Simulation summary

HSE06 gives Zr on Ge's site in α-GeTe (R3m) a nearest-neighbour distance dNN of Zr (neighbour: Te), charge +2 of 2.91 Å, a distance of the Zr atom from the lattice site, charge +2 of 0.44 Å, a nearest-neighbour distance dNN of Zr (neighbour: Te), charge +1 of 2.74 Å, a distance of the Zr atom from the lattice site, charge +1 of 2.72 Å, a nearest-neighbour distance dNN of Zr (neighbour: Te), charge 0 of 2.74 Å and a distance of the Zr atom from the lattice site, charge 0 of 2.77 Å.

HSE06 predicts that free-standing 2H-MoTe2 monolayer with Zr at the Mo site (remark: such sites, shapes and spins missed their lab check) has a d_min(Zr–Te) in charge state +1 of 2.84 Å, a Bader charge of the Zr atom in charge state +1 of 1.63 e, a d_min(Zr–Te) in charge state 0 of 2.83 Å, a Bader charge of the Zr atom in charge state 0 of 1.62 e, an overall spin moment when the charge is -1 of 1 μ_B and a d_min(Zr–Te) in charge state -1 of 2.81 Å.